DFT results

We ran GGA-PBE on monoclinic CoNiSi2 (P21, monoclinic) (uniaxial [001] strain of +2%) and found that its longest Ni–neighbour distance in the first coordination sphere is 2.808 Å and its average strain perpendicular to the loading direction is -0.642 %.
We ran GGA-PBEsol on monoclinic Fe2Ni5 (C2/m, monoclinic) ((001) in-plane biaxial strain of +4.5%) and found that its longest Ni–neighbour distance in the first coordination sphere is 2.627 Å and its strain along the (001) plane normal is -4.713 %.
When orthorhombic IrNi5Cu2Al8 (Cmmm, orthorhombic) (uniaxial [100] strain of -2.4%) is calculated with GGA-PBEsol, the longest Ni–neighbour distance in the first coordination sphere is 2.523 Å and the average strain perpendicular to the loading direction is 0.987 %.
When PtNi3Si4 (Pm) (+0.5% biaxial strain in the (001) plane) is calculated with GGA-PBEsol, the longest Ni–neighbour distance in the first coordination sphere is 2.755 Å and the strain along the (001) plane normal is -0.527 %.
We ran GGA-PBE on orthorhombic nickel monogermanide (Pnma, orthorhombic) (uniaxial [010] strain of +1%) and found that its longest Ni–neighbour distance in the first coordination sphere is 2.833 Å and its average strain perpendicular to the loading direction is -0.352 %.
We ran GGA-PBEsol on monoclinic Fe4PtNi5 (P2/m, monoclinic) ((100) in-plane biaxial strain of -4.5%) and found that its longest Ni–neighbour distance in the first coordination sphere is 2.718 Å and its strain along the (100) plane normal is 3.855 %.
When orthorhombic Ti2CoNi3Si6 (Amm2, orthorhombic) is calculated with GGA-PBEsol, the longest Ni–neighbour distance in the first coordination sphere is 2.461 Å.
We ran GGA-PBEsol on CoNi7SiGe7 (Cm) (+1.5% biaxial strain in the (100) plane) and found that its longest Ni–neighbour distance in the first coordination sphere is 2.887 Å and its strain along the (100) plane normal is -1.633 %.